crystal	system	functional	remark	lower end of the Ge–Ge bond-length range [Å]	upper end of the Ge–Ge bond-length range [Å]	germanium–chlorine bond distance to the adsorbate [Å]
unpassivated germanium (100) in the p(2×2) tilted-dimer structure	surface Ge atom (bonded to 3 Ge, and to Cl of the adsorbate; 0.5 Å below the adsorbate-free surface's top heavy atom) beside reacted ClF3 (split into Cl (on Ge) and 3 × F (on Ge)), adsorbed at an areal density of 0.78/nm²	r²SCAN+rVV10	other products may be lower	2.45	2.52	2.17